Computed values

orthorhombic Co1 Ni3 Si8 (Cmmm, no. 65) (under uniaxial strain of +3% in the [001] direction) was studied in vdW-DF, where its density of states within about 0.4 eV of the Fermi level equals 0.221 states/eV per atom.
Within PBEsol, orthorhombic Si4 Ta5 Ti1 Zr2 (Cmm2, no. 35) (under uniaxial strain of -1% in the [010] direction) is found to have a density of states within about 0.4 eV of the Fermi level of 0.587 states/eV per atom, an energy relative to the unstrained cell of 1.456 meV/atom and a uniaxial stress, positive in tension of -3.005 GPa.